First-principles data

Formula  System  Theory  Remark  Result
molybdenum thermal ALD on the Mo(110) surface by alternating MoOF4 and (CH3)3CNH2 pulses  doses: 10 Pa for 2 s then 100 Pa for 10 s, with 5 s purges  a mean-field microkinetic model on RPBE//rev-vdW-DF2 (worse than guessing on published processes)  this model missed its lab check; saturation is unsure, as dense layers rebuild the surface; etching; that may be false, as this functional puts deposition too far uphill; etching may be this functional's error  net areal density of Mo atoms added per cycle at 400 °C -0.83 atoms/nm²
gas-phase dissociative ionization e⁻ + CuCp(PH3) → CuCp + PH3⁺ + 2 e⁻  -  ωB97M-V//ωB97X-D3(BJ)  not checked against measurements  thermochemical threshold at 0 K 11.50 eV